Calculated properties

Calculations on B on Si's site next to Sc on Si's site in 4H-SiC in P63mc (4H polytype, charge -1, spin 1/2, on the hexagonal site of Si and the quasi-cubic site of Si, about Cs symmetry, nucleus: C with 1 B at 1.82 Å, 3 Si at 1.92 to 1.93 Å and 1 Sc at 2.81 Å, 2.97 Å from the atom with the most spin) with HSE06 yield an A(¹³C) principal value (smallest in magnitude) of 19.6 MHz, an intermediate-magnitude principal value of the ¹³C hyperfine tensor of 20.3 MHz, a principal ¹³C hyperfine coupling constant of largest magnitude of 35.1 MHz and a core contribution to A_iso(¹³C) of -5.31 MHz.